Simulation summary

r2SCAN meta-GGA predicts that ScRh7 (Fm-3m) has a shear modulus of 134 GPa and a Young's modulus of 339 GPa.

r2SCAN meta-GGA gives orthorhombic La3Pt4Zn7 (Immm, no. 71) a shear modulus of 26 GPa and a Young's modulus of 72 GPa.